Relaxed structures from a DFT study of Nb on Si's site at the C core of the Lomer edge dislocation in SiC (F-43m)

They can include metastable forms and reference structures, such as a clean host or a free molecule. Learned potentials proposed many of the starting structures, and made any amorphous part.

The defect in the dipole's cell (C280NbSi279, net moment 1 μB), relaxed in r2SCAN:
560
Lattice="15.3561 -15.482 -1.5404 15.3562 15.482 1.5401 0 0 12.3218" pbc="T T T"
Si 15.319 -13.811 0.004
C 16.974 -12.716 0.003
C 13.92 -12.645 0.002
Si 15.751 -9.388 0.003
Si 18.834 -9.434 0.005
Si 12.738 -9.314 0.001
Si 9.729 -9.206 -0.001
C 14.277 -8.26 0.001
C 17.316 -8.299 0.002
C 20.435 -8.349 0.003
C 8.187 -8.195 -0.001
C 11.269 -8.205 0
Si 6.647 -5.161 0
Si 9.724 -5.16 0
Si 12.734 -5.07 0
Si 15.731 -4.986 0
Si 18.819 -4.948 0.001
Si 21.96 -4.886 0.001
Si 25.104 -4.902 0.008
C 8.185 -4.176 0
C 5.175 -4.058 0.001
C 11.195 -4.058 0
C 14.163 -3.905 0
C 17.214 -3.859 0
C 20.337 -3.792 0
C 26.723 -3.821 0.014
C 23.535 -3.703 0.002
Si 7.037 -1.038 0.001
Si 9.337 -1.039 0
Si 4.178 -0.673 0.001
Si 12.199 -0.677 0
Si 1.127 -0.574 0.001
Si 15.251 -0.583 0
Si 18.355 -0.517 0
Si 28.73 -0.515 0.043
Si 21.549 -0.368 0
Si 25.525 -0.375 0.002
C 15.068 -14.902 1.54
Si 14.078 -11.555 1.541
Si 17.128 -11.623 1.542
C 18.763 -10.555 1.542
C 15.667 -10.483 1.541
C 12.678 -10.37 1.54
Si 8.186 -7.183 1.54
Si 11.271 -7.184 1.54
Si 14.287 -7.191 1.541
Si 17.326 -7.187 1.541
Si 20.435 -7.2 1.541
Si 23.538 -7.215 1.542
C 6.639 -6.176 1.54
C 9.732 -6.175 1.54
C 12.776 -6.116 1.54
C 15.787 -6.079 1.541
C 18.868 -6.072 1.541
C 21.986 -6.038 1.541
Si 8.186 -3.173 1.541
Si 5.249 -3.015 1.541
Si 11.124 -3.015 1.54
Si 14.041 -2.82 1.54
Si 17.096 -2.757 1.54
Si 20.254 -2.667 1.54
Si 26.822 -2.679 1.544
Si 23.536 -2.543 1.54
C 6.769 -2.047 1.541
C 9.602 -2.048 1.541
C 3.928 -1.756 1.541
C 12.445 -1.758 1.54
C 15.465 -1.67 1.54
C 18.56 -1.612 1.54
C 21.772 -1.483 1.54
C 25.315 -1.486 1.541
Si 6.236 1.437 1.542
Si 10.142 1.434 1.54
Si 3.05 1.603 1.543
Si 13.328 1.596 1.54
Si 16.418 1.66 1.54
Si 19.439 1.756 1.54
Si 27.654 1.766 1.548
Si 22.255 2.083 1.54
Si 24.834 2.084 1.54
C 8.186 2.408 1.541
C 4.781 2.658 1.542
C 11.596 2.653 1.54
C 14.764 2.756 1.54
C 17.816 2.828 1.54
C 20.702 3.046 1.54
C 26.388 3.05 1.539
C 23.546 3.32 1.539
Si 6.622 5.945 1.542
Si 9.751 5.94 1.541
Si 12.902 6.034 1.54
Si 15.983 6.081 1.54
Si 18.993 6.16 1.54
Si 22.002 6.273 1.539
C 8.186 7.106 1.541
C 11.297 7.123 1.54
C 14.416 7.174 1.54
C 17.454 7.216 1.54
C 20.46 7.274 1.54
Si 18.994 10.412 1.539
Si 12.898 10.518 1.545
Si 16.002 10.482 1.545
C 17.561 11.58 1.538
C 28.529 -1.619 1.558
C 14.516 11.604 1.556
Si 15.32 -13.812 3.078
C 16.974 -12.716 3.081
C 13.921 -12.646 3.079
Si 15.751 -9.388 3.079
Si 18.834 -9.434 3.079
Si 12.738 -9.314 3.079
Si 9.729 -9.206 3.08
C 14.277 -8.26 3.08
C 17.316 -8.299 3.08
C 20.434 -8.35 3.08
C 8.187 -8.195 3.081
C 11.269 -8.205 3.08
Si 6.647 -5.161 3.081
Si 9.725 -5.16 3.081
Si 12.734 -5.069 3.081
Si 15.732 -4.986 3.081
Si 18.821 -4.947 3.081
Si 21.963 -4.884 3.08
Si 25.114 -4.892 3.08
C 8.185 -4.176 3.081
C 5.176 -4.058 3.081
C 11.195 -4.058 3.081
C 14.164 -3.905 3.081
C 17.215 -3.859 3.081
C 20.339 -3.791 3.08
C 26.743 -3.802 3.08
C 23.541 -3.698 3.08
Si 7.037 -1.038 3.081
Si 9.337 -1.038 3.081
Si 4.177 -0.674 3.082
Si 12.199 -0.677 3.081
Si 1.126 -0.579 3.081
Si 15.251 -0.583 3.081
Si 18.356 -0.517 3.08
Si 28.734 -0.514 3.082
Si 21.55 -0.368 3.08
Si 25.537 -0.369 3.08
C 5.896 0.378 3.082
C 10.479 0.376 3.081
C 2.798 0.518 3.083
C 13.577 0.514 3.08
C 16.666 0.575 3.08
C 19.762 0.672 3.08
C 27.33 0.676 3.079
C 22.727 1.066 3.08
C 24.364 1.066 3.079
Si 8.187 3.576 3.081
Si 4.909 3.764 3.082
Si 11.468 3.758 3.08
Si 14.608 3.847 3.08
Si 17.658 3.915 3.08
Si 20.609 4.097 3.08
Si 26.48 4.104 3.079
Si 23.544 4.286 3.08
C 6.596 4.782 3.081
C 9.777 4.779 3.08
C 12.971 4.918 3.08
C 16.067 4.99 3.08
C 19.054 5.106 3.08
C 22.014 5.268 3.08
C 25.074 5.27 3.08
Si 11.291 8.269 3.082
Si 14.405 8.282 3.081
Si 17.445 8.282 3.082
Si 20.457 8.295 3.08
C 9.734 9.432 3.084
C 12.861 9.397 3.083
C 15.943 9.393 3.083
C 18.951 9.365 3.08
Si 14.637 12.719 3.089
Si 17.689 12.663 3.081
C 16.264 13.814 3.079
C 15.073 -14.896 4.623
Si 14.082 -11.55 4.614
Si 17.143 -11.609 4.613
C 15.671 -10.48 4.618
C 18.771 -10.548 4.617
C 12.679 -10.37 4.619
Si 8.187 -7.182 4.621
Si 11.272 -7.184 4.621
Si 14.288 -7.192 4.621
Si 17.326 -7.188 4.621
Si 20.435 -7.202 4.62
Si 23.539 -7.215 4.618
C 6.639 -6.176 4.621
C 9.733 -6.175 4.621
C 12.777 -6.117 4.621
C 15.788 -6.08 4.621
C 18.867 -6.073 4.621
C 21.986 -6.039 4.62
Si 8.186 -3.173 4.621
Si 5.248 -3.014 4.621
Si 11.124 -3.015 4.621
Si 14.041 -2.82 4.621
Si 17.096 -2.757 4.621
Si 20.254 -2.667 4.62
Si 26.823 -2.677 4.615
Si 23.536 -2.543 4.619
C 6.769 -2.047 4.621
C 9.602 -2.048 4.621
C 3.927 -1.756 4.623
C 12.445 -1.758 4.621
C 15.465 -1.67 4.621
C 18.56 -1.612 4.621
C 28.523 -1.618 4.605
C 21.772 -1.483 4.62
C 25.314 -1.486 4.618
Si 6.236 1.437 4.622
Si 10.142 1.434 4.621
Si 3.051 1.603 4.622
Si 13.328 1.596 4.621
Si 16.418 1.66 4.621
Si 19.439 1.756 4.62
Si 27.654 1.765 4.612
Si 22.256 2.083 4.62
Si 24.835 2.084 4.619
C 8.186 2.408 4.621
C 4.781 2.658 4.622
C 11.596 2.654 4.621
C 14.764 2.756 4.621
C 17.816 2.828 4.62
C 20.703 3.046 4.62
C 26.388 3.05 4.619
C 23.546 3.32 4.62
Si 6.622 5.944 4.621
Si 9.751 5.939 4.621
Si 12.902 6.033 4.621
Si 15.984 6.081 4.621
Si 18.994 6.16 4.621
Si 22.002 6.274 4.621
C 8.184 7.104 4.621
C 11.297 7.121 4.621
C 14.417 7.172 4.621
C 17.455 7.214 4.621
C 20.46 7.274 4.621
Si 18.995 10.411 4.621
Si 12.906 10.524 4.621
Si 15.999 10.488 4.622
C 14.514 11.615 4.622
C 17.564 11.576 4.621
Si 15.374 -13.767 6.139
C 17.006 -12.688 6.149
C 26.725 -3.818 6.146
Si 28.736 -0.515 6.129
C 13.935 -12.64 6.154
Si 15.753 -9.391 6.16
Si 18.835 -9.435 6.16
Si 12.74 -9.315 6.16
Si 9.73 -9.207 6.161
C 14.278 -8.262 6.161
C 17.317 -8.301 6.161
C 20.435 -8.35 6.161
C 8.188 -8.196 6.161
C 11.271 -8.206 6.161
Si 6.647 -5.16 6.161
Si 9.725 -5.16 6.161
Si 12.735 -5.07 6.161
Si 15.732 -4.987 6.161
Si 18.82 -4.948 6.161
Si 21.961 -4.886 6.159
Si 25.106 -4.899 6.153
C 8.185 -4.176 6.161
C 5.175 -4.057 6.162
C 11.196 -4.058 6.161
C 14.164 -3.905 6.161
C 17.215 -3.859 6.161
C 20.338 -3.792 6.16
C 23.536 -3.701 6.158
Si 7.037 -1.038 6.161
Si 9.337 -1.038 6.161
Si 4.178 -0.673 6.162
Si 12.199 -0.677 6.161
Si 1.128 -0.574 6.158
Si 15.251 -0.583 6.161
Si 18.355 -0.517 6.161
Si 21.549 -0.368 6.16
Si 25.53 -0.374 6.156
C 5.898 0.379 6.163
C 10.479 0.376 6.161
C 2.801 0.522 6.165
C 13.577 0.514 6.161
C 16.666 0.575 6.161
C 19.762 0.671 6.16
C 27.33 0.672 6.15
C 22.726 1.065 6.16
C 24.365 1.065 6.159
Si 8.189 3.577 6.161
Si 4.915 3.768 6.16
Si 11.468 3.759 6.161
Si 14.608 3.848 6.161
Si 17.658 3.915 6.161
Si 20.609 4.098 6.161
Si 26.482 4.104 6.157
Si 23.545 4.285 6.161
C 6.599 4.784 6.161
C 9.778 4.779 6.161
C 12.971 4.918 6.161
C 16.067 4.99 6.161
C 19.055 5.106 6.161
C 22.015 5.267 6.161
C 25.075 5.268 6.161
Si 11.291 8.27 6.159
Si 14.404 8.284 6.16
Si 17.444 8.283 6.161
Si 20.458 8.295 6.161
C 9.735 9.433 6.157
C 12.86 9.398 6.158
C 15.943 9.395 6.16
C 18.951 9.365 6.162
Si 14.633 12.721 6.157
Si 17.688 12.663 6.161
C 16.262 13.813 6.161
C 28.467 -1.682 7.604
C 15.233 -14.761 7.698
Si 14.085 -11.553 7.7
Si 17.145 -11.61 7.702
C 15.673 -10.483 7.702
C 18.773 -10.549 7.703
C 12.682 -10.372 7.701
Si 8.187 -7.182 7.701
Si 11.272 -7.184 7.701
Si 14.288 -7.193 7.701
Si 17.327 -7.189 7.702
Si 20.435 -7.202 7.702
Si 23.539 -7.213 7.7
C 6.639 -6.176 7.701
C 9.733 -6.175 7.701
C 12.777 -6.117 7.701
C 15.788 -6.08 7.701
C 18.867 -6.074 7.701
C 21.986 -6.039 7.701
Si 8.186 -3.173 7.701
Si 5.247 -3.015 7.702
Si 11.124 -3.016 7.701
Si 14.041 -2.82 7.701
Si 17.095 -2.758 7.701
Si 20.251 -2.668 7.701
Si 26.789 -2.705 7.679
Si 23.524 -2.549 7.698
C 6.769 -2.047 7.702
C 9.603 -2.049 7.701
C 3.927 -1.753 7.704
C 12.445 -1.758 7.701
C 15.465 -1.67 7.701
C 18.559 -1.612 7.701
C 21.769 -1.484 7.699
C 25.295 -1.497 7.694
Si 6.246 1.44 7.701
Si 10.143 1.434 7.701
Si 3.07 1.615 7.699
Si 13.329 1.596 7.701
Si 16.418 1.66 7.701
Si 19.439 1.756 7.701
Si 27.674 1.772 7.665
Si 22.256 2.083 7.7
Si 24.837 2.077 7.7
C 8.188 2.408 7.701
C 4.792 2.663 7.702
C 11.597 2.654 7.701
C 14.764 2.756 7.701
C 17.817 2.828 7.701
C 20.703 3.046 7.701
C 26.394 3.044 7.7
C 23.55 3.317 7.701
Si 6.624 5.945 7.701
Si 9.752 5.94 7.701
Si 12.902 6.035 7.701
Si 15.983 6.082 7.701
Si 18.994 6.16 7.701
Si 22.003 6.273 7.701
C 8.186 7.106 7.7
C 11.297 7.124 7.7
C 14.416 7.174 7.701
C 17.454 7.216 7.702
C 20.46 7.274 7.702
Si 18.993 10.412 7.702
Si 12.899 10.52 7.697
Si 15.999 10.485 7.699
C 14.511 11.609 7.693
C 17.561 11.579 7.703
C 13.936 -12.638 9.249
Si 15.753 -9.39 9.244
Si 18.835 -9.434 9.245
Si 12.74 -9.315 9.241
Si 9.73 -9.207 9.24
C 14.278 -8.262 9.242
C 17.317 -8.3 9.243
C 20.435 -8.35 9.243
C 8.188 -8.196 9.241
C 11.271 -8.206 9.241
Si 6.646 -5.16 9.242
Si 9.724 -5.16 9.241
Si 12.734 -5.07 9.241
Si 15.731 -4.987 9.242
Si 18.819 -4.949 9.242
Si 21.959 -4.886 9.241
Si 25.105 -4.896 9.24
C 8.185 -4.175 9.242
C 5.174 -4.057 9.242
C 11.195 -4.058 9.241
C 14.164 -3.905 9.241
C 17.214 -3.859 9.242
C 20.336 -3.792 9.241
C 26.728 -3.805 9.24
C 23.533 -3.7 9.241
Si 7.044 -1.039 9.242
Si 9.34 -1.04 9.242
Si 4.2 -0.671 9.243
Si 12.199 -0.677 9.242
Si 15.25 -0.583 9.241
Si 1.18 -0.545 9.235
Si 18.354 -0.517 9.241
Si 21.544 -0.369 9.24
Si 25.483 -0.408 9.24
C 5.912 0.381 9.243
C 10.479 0.376 9.242
C 2.841 0.534 9.246
C 13.578 0.514 9.241
C 16.665 0.575 9.241
C 19.76 0.671 9.241
C 27.27 0.688 9.234
C 22.718 1.066 9.241
C 24.353 1.057 9.24
Si 8.19 3.577 9.242
Si 4.918 3.769 9.243
Si 11.469 3.759 9.241
Si 14.608 3.848 9.241
Si 17.658 3.915 9.241
Si 20.61 4.097 9.241
Si 26.485 4.101 9.239
Si 23.547 4.284 9.241
C 6.601 4.785 9.242
C 9.779 4.78 9.242
C 12.971 4.919 9.241
C 16.067 4.991 9.241
C 19.055 5.106 9.241
C 22.016 5.266 9.241
C 25.078 5.266 9.241
Si 11.29 8.271 9.241
Si 14.403 8.285 9.241
Si 17.443 8.284 9.242
Si 20.457 8.295 9.241
C 9.735 9.437 9.239
C 12.859 9.401 9.24
C 15.94 9.398 9.242
C 18.951 9.365 9.242
Si 14.634 12.711 9.224
Si 17.685 12.667 9.242
C 16.256 13.828 9.245
Si 15.377 -13.76 9.262
C 17.007 -12.689 9.258
Nb 28.84 -0.526 9.276
C 15.071 -14.894 10.778
Si 17.143 -11.609 10.794
Si 14.083 -11.549 10.79
C 15.672 -10.48 10.787
C 18.772 -10.548 10.789
C 12.68 -10.37 10.782
Si 8.187 -7.182 10.781
Si 11.272 -7.184 10.781
Si 14.288 -7.192 10.782
Si 17.326 -7.188 10.783
Si 20.435 -7.202 10.783
Si 23.538 -7.214 10.782
C 6.639 -6.176 10.781
C 9.733 -6.175 10.781
C 12.777 -6.117 10.781
C 15.788 -6.08 10.782
C 18.867 -6.073 10.782
C 21.986 -6.039 10.782
Si 8.185 -3.173 10.782
Si 5.246 -3.015 10.783
Si 11.124 -3.016 10.782
Si 14.04 -2.82 10.782
Si 17.095 -2.758 10.782
Si 20.251 -2.668 10.781
Si 26.78 -2.712 10.801
Si 23.522 -2.549 10.786
C 6.768 -2.047 10.782
C 9.602 -2.049 10.783
C 3.924 -1.755 10.782
C 12.445 -1.758 10.782
C 15.465 -1.67 10.782
C 18.559 -1.612 10.782
C 21.768 -1.484 10.781
C 25.291 -1.498 10.789
Si 6.247 1.44 10.784
Si 10.143 1.434 10.782
Si 3.073 1.614 10.789
Si 13.329 1.596 10.782
Si 16.418 1.66 10.782
Si 19.439 1.756 10.781
Si 27.678 1.775 10.813
Si 22.256 2.083 10.782
Si 24.837 2.076 10.779
C 8.188 2.408 10.783
C 4.793 2.663 10.785
C 11.597 2.654 10.782
C 14.764 2.756 10.782
C 17.817 2.828 10.781
C 20.703 3.046 10.781
C 26.394 3.042 10.778
C 23.551 3.317 10.78
Si 6.624 5.945 10.783
Si 9.751 5.94 10.782
Si 12.902 6.035 10.781
Si 15.983 6.082 10.781
Si 18.993 6.16 10.781
Si 22.003 6.273 10.781
C 8.186 7.107 10.782
C 11.297 7.124 10.781
C 14.416 7.175 10.781
C 17.454 7.216 10.781
C 20.46 7.274 10.781
Si 18.993 10.412 10.781
Si 12.897 10.523 10.78
Si 15.996 10.489 10.78
C 14.505 11.621 10.78
C 17.559 11.579 10.78
C 28.457 -1.714 10.899
C 5.897 0.379 12.322
C 10.479 0.376 12.322
C 2.8 0.521 12.322
C 13.577 0.514 12.322
C 16.665 0.575 12.322
C 19.762 0.671 12.321
C 27.33 0.673 12.329
C 22.726 1.066 12.321
C 24.364 1.065 12.322
Si 8.189 3.577 12.323
Si 4.915 3.768 12.326
Si 11.468 3.759 12.322
Si 14.608 3.848 12.322
Si 17.658 3.915 12.322
Si 20.609 4.098 12.322
Si 26.483 4.103 12.323
Si 23.545 4.285 12.32
C 6.599 4.785 12.324
C 9.778 4.78 12.322
C 12.971 4.918 12.322
C 16.067 4.99 12.322
C 19.055 5.106 12.322
C 22.015 5.267 12.321
C 25.076 5.268 12.32
Si 11.29 8.271 12.322
Si 14.403 8.285 12.322
Si 17.443 8.283 12.321
Si 20.457 8.295 12.321
C 9.735 9.436 12.323
C 12.859 9.402 12.322
C 15.94 9.398 12.322
C 18.95 9.365 12.321
Si 14.631 12.689 12.341
Si 17.682 12.666 12.318
C 16.248 13.828 12.311
